crystal, space group, system, method, result
orthorhombic Ag5Au6Sn, Immm, Sn-119 Moessbauer spectrometry, DFT (r2SCAN), "δ_IS (Sn, rel. to CaSnO3 or SnO2) 2.11 mm/s; quadrupole splitting (QS) at the Sn site -0.11 mm/s"
Y2O2(CO3), Cmcm, -, DFT (r2SCAN), effective mass of electrons along the crystallographic a axis 0.88 m0; electron mass parallel to the b-axis 0.93 m0; electron m* (∥ c) 2.5 m0
Ti3Ir2Ga, P4/mmm, -, DFT (r2SCAN), fractional change in magnetic moment per fractional change in volume 2.57; incompressibility K 168 GPa
tetragonal Ba2LaFe2O7, I4/mmm, -, r2SCAN+U, magnetisation μ_0M 0.64 T; P(E_F) 100 %
tetragonal CaTi2Rh3, P4/mmm, -, DFT (r2SCAN), wavelength of the reflectance dip 560 nm; reflectance at the dip 44 %
monoclinic CuScSnS3, P2_1/m, -, DFT (r2SCAN), ΔE(VB1–VB2) 0.13 eV
tetragonal MgRh2PdB, P4/mmm, -, DFT (r2SCAN), plasma energy ħω_p 3.58 eV; √⟨v_F²⟩ 3.29 ×10⁵ m/s; ρλ 14.1 ×10⁻¹⁶ Ω m²; minimum plasma frequency 3.57 eV; highest plasma frequency ω_p in any direction 3.58 eV; ρλ along the most favorable axis 13.7 ×10⁻¹⁶ Ω m²
trigonal TlGdW2O8, P-3m1, -, DFT (r2SCAN), effective mass of conduction electrons within the a–b plane 0.98 m0; electron m* (∥ c) 29 m0
rhombohedral Ti5C3As2, R-3m, -, DFT (r2SCAN), DOS at E_F 0.60 per eV per atom
tetragonal YTi2Si2, I4/mmm, -, DFT (r2SCAN), average atomic basin volume of yttrium from Bader analysis 15.7 Å³; average atomic basin volume of titanium from Bader analysis 13.0 Å³; average atomic basin volume of silicon from Bader analysis 25.4 Å³
tetragonal Cu5SeS2, I4/mmm, -, r2SCAN+rVV10, ε_2 at 3 eV excluding the intraband (Drude) term 12; ε_2 at 5 eV excluding the intraband (Drude) term 7.5
tetragonal CdZn4Se5, I-4m2, -, DFT (r2SCAN), stiffness matrix element C11 104 GPa; stiffness matrix element C12 30.1 GPa; stiffness matrix element C13 51.6 GPa; stiffness matrix element C33 85.7 GPa; stiffness matrix element C44 34.5 GPa; stiffness matrix element C66 16.0 GPa
monoclinic GaAl2Te3, C2/m, -, r2SCAN+rVV10, number of electrons in occupied 5p states per Te atom 4.3; normalized first moment of the occupied Te 5p projected density of states about the VBM -2.68 eV
rhombohedral Ba3LaIrO6, R-3c, -, DFT (r2SCAN), mean Bader charge on barium atoms 1.53 e; mean Bader charge on lanthanum atoms 1.96 e; mean Bader charge on iridium atoms 1.24 e; mean Bader charge on oxygen atoms -1.30 e
triclinic Pd2Au6Ga, P-1, -, DFT (r2SCAN), mean Bader charge on palladium atoms -0.01 e; mean Bader charge on gold atoms -0.13 e; mean Bader charge on gallium atoms 0.77 e
CaY2Ag3In3, Amm2, -, DFT (r2SCAN), ρ × λ (worst axis) 32.5 ×10⁻¹⁶ Ω m²